Simulation summary

| Formula | Space group | Functional | Crystallographic density Dx [g/cm³] | E_hull (compound itself excluded from the hull) [meV/atom] | Atomization energy per atom [eV per atom] | experiment |
|---|---|---|---|---|---|---|
| orthorhombic K2O2 | Cmce, orthorhombic | r2SCAN | 2.44 | -91 | 3.03 | density 2.4 g/cm³ |